Simulation summary

Crystal  Symmetry  Functional  Result
MoP4O12  No. 2  r2SCAN+U  band gap pressure coefficient 2.1 meV/GPa; theoretical change in band gap per unit volumetric strain -0.06 eV; theoretical aV (lowest direct gap) -0.03 eV; d ln M/d ln V 0.00; bulk modulus B 30.3 GPa
TiRu4Sn3  No. 139  r²SCAN  minimum ruthenium–tin bond distance d_min 2.73 Å; minimum titanium–ruthenium bond distance d_min 2.73 Å
YScSe3  Cmcm  r²SCAN  atomic volume 24 Å3/atom
NaNbS6  No. 9  r²SCAN  principal EFG component Vzz at the Na site -0.49 ×10²¹ V/m²; η of the EFG at Na 0.71; absolute value of eQV_zz/h at the sodium nucleus 1.23 MHz; maximum sodium nuclear quadrupole resonance (NQR) frequency 0.665 MHz; principal EFG component Vzz at the Nb site 3.41 ×10²¹ V/m²; η of the EFG at Nb 0.76